Compound & Symmetry & System & Method & Heat of formation [eV atom⁻¹] & lab value \\
\hline
PbSi$_{15}$F$_{64}$ & P$\bar{4}$3m & - & rev-vdW-DF2 & -3.10 & - \\
NiAs-type VP & P6$_3$/mmc & - & r2SCAN+rVV10 & -0.93 & formation enthalpy = -255.2 kJ/mol (298 K, relative to red phosphorus) \\
MoTeS & R3m & - & r2SCAN+rVV10 & -0.59 & - \\
Ta2Ni3Ga & P63/mmc & - & r2SCAN+rVV10 & -0.34 & - \\
Nb$_4$SiC$_2$ & Cmcm & - & DFT (r2SCAN) & -0.67 & - \\
Pd$_4$Pt$_4$Ag & I4/mmm & - & DFT (r2SCAN) & -0.02 & - \\
ordered Ba$_{0.125}$Sr$_{0.875}$Bi$_2$O$_6$ & P$\bar{3}$1m & - & hybrid DFT (HSE06) & -1.31 & - \\
YNi$_5$Zn$_7$ & Imm2 & - & DFT (r2SCAN) & -0.30 & - \\
PtCuZn$_2$ & Pmmn & - & DFT (r2SCAN) & -0.40 & - \\
K2TiS3 & C2/c & - & r2SCAN+rVV10 & -1.60 & - \\
ordered GeTe$_{0.8}$Se$_{0.2}$ & I4/mmm & - & r2SCAN+rVV10 & -0.03 & - \\
olivine-type Mg$_2$SiSe$_4$ & - & - & r2SCANh & -1.12 & - \\
GdCu$_9$In$_2$ & P4/mbm & - & DFT (r2SCAN) & -0.15 & - \\
CsTaN$_2$ & I$\bar{4}$2d & - & HSE06+D3 & -0.99 & - \\
chalcopyrite CuGaTe$_2$ & - & ISPIN = 1 & r2SCAN+rVV10 & -0.32 & CuGaTe2 (I-42d): formation enthalpy = -168.2 kJ/mol \\
Tb$_{16}$FeP$_{15}$ & Im$\bar{3}$m & - & DFT (PBEsol) & -1.48 & - \\